Computed values

Calculations on the hafnium tantalum nitride HfTa2N (P4/nmm) (P = 6 GPa) with PET-OMat-S (machine-learned potential) yield a softest optical mode frequency at q = 0 (negative if unstable) of 75.21 cm^-1.
With vdW-DF2, we obtain for hexagonal diamond Sn (ε_biax = -1.5% in the (0001) plane) a softest optical mode frequency at q = 0 (negative if unstable) of 26.76 cm^-1.
Calculations on Sc4As3Se (Pm-3m) with LDA yield a softest optical mode frequency at q = 0 (negative if unstable) of 107.2 cm^-1.
Calculations on YPd6Zn (P4/mmm) with PBEsol yield a softest optical mode frequency at q = 0 (negative if unstable) of 97.14 cm^-1, a phonon resistivity ρph perpendicular to c at T = 300 K of 23.09 micro-ohm cm, an e-ph resistivity at 300 K (I ∥ c) of 24.05 micro-ohm cm, an electron-phonon interaction constant lambda of 0.325 and an electronic mean free path ℓ at 300 K of 6.513 nm.
Calculations on Nb4Mo3Ni (Pmmm) with PBEsol yield a softest optical mode frequency at q = 0 (negative if unstable) of 94.82 cm^-1.
Calculations on SnGaAlMgAs4 (I-4) (P = 4 GPa) with r2SCAN yield a softest optical mode frequency at q = 0 (negative if unstable) of 68.81 cm^-1.
With PBEsol, we obtain for Au4Li (I4/mmm) a softest optical mode frequency at q = 0 (negative if unstable) of 38.94 cm^-1, a phonon resistivity ρph perpendicular to c at T = 300 K of 2.787 micro-ohm cm, an e-ph resistivity at 300 K (I ∥ c) of 8.162 micro-ohm cm, an electron-phonon interaction constant lambda of 0.218 and an electronic mean free path ℓ at 300 K of 28.65 nm.
Calculations on Li2GeMoN4 (I-4) (-1% biaxial strain in the (001) plane) with PBEsol yield a softest optical mode frequency at q = 0 (negative if unstable) of 230.7 cm^-1.
Calculations on the titanium carbide Ti3C (R-3c) with PBEsol yield a softest optical mode frequency at q = 0 (negative if unstable) of 66.81 cm^-1.
Calculations on TiZrW2Si2 (I4mm) with HSE06 yield a softest optical mode frequency at q = 0 (negative if unstable) of 139.8 cm^-1.
With SevenNet-l3i5 (machine-learned potential), we obtain for AgCuF6 (R-3) (remark: doubtful: it relaxed to a cell whose proportions differ from the given one's by over 8%) a softest optical mode frequency at q = 0 (negative if unstable) of 36.17 cm^-1.
Calculations on Ti2CSi (Imm2) with PET-MAD-S 1.6 (machine-learned potential) yield a softest optical mode frequency at q = 0 (negative if unstable) of 234.1 cm^-1.
Calculations on Ga2CuAgTe3S (Cm) with PET-MAD-S 1.6+D3(BJ) (machine-learned potential) yield a softest optical mode frequency at q = 0 (negative if unstable) of 46.64 cm^-1.
With HSE06, we obtain for Cu2HgGeSe2Te2 (Fmm2) a softest optical mode frequency at q = 0 (negative if unstable) of 28.94 cm^-1.
With PBEsol, we obtain for Li8Al (I4/mmm) (on the lattice of Ag8Al) a softest optical mode frequency at q = 0 (negative if unstable) of 193.8 cm^-1.
With r2SCAN, we obtain for the indium gallium nitride In4GaN5 (I-4) a softest optical mode frequency at q = 0 (negative if unstable) of 124.4 cm^-1.